First-principles data

compound  system  method  remark  EB(O 1s) (adsorbate-free surface E_vac = 0, calibrated to one experimental line) [eV]  O 1s BE shift from the substrate signal [eV]
hydroxylated wz-ZnO(0001) (5.6 μ-OH nm⁻²)  surface O atom (bonded to 2 Zn, and to Zn of the adsorbate; 0.2 Å above the adsorbate-free surface's top heavy atom) beside the adsorbed product of the step O-ZnMe* + H2O → O-Zn(OH)* + CH4 (earlier: ZnMe2 binds at O-H and loses Me as CH4), coverage 0.92 per nm²  PBEsol ΔSCF on r2SCAN+rVV10 geometries  its lab check passed, but had no case like this; the slab has an unscreened polarization field; the slab's own field lowers the top's lines by roughly 0.2 eV against the substrate's; the product may have lower forms  532.80  -0.72
bare monoclinic HfO2(001)  O atom (bonded to Ru, and to O and Hf of the surface) of intact adsorbed RuO4, coverage 0.95 per nm²  HSE06 ΔSCF on r2SCAN+rVV10 geometries  its lab check passed, but had no case like this; the surface is metastable, as it has a lower form; a bond of the surface opens; less sure, as electrons probably drifted into a level that the hole pulls down  539.18  3.14